First-principles data

Within TASK, Sb₄MnSe₈ (#166) (at the lattice parameters of Ti₄MnSe₈) is found to have a density of states within about 0.4 eV of the Fermi level of 0.236 states/eV per atom, a spin polarisation near the Fermi level of 6.50 % and a largest spin moment on one atom of 3.911 μB.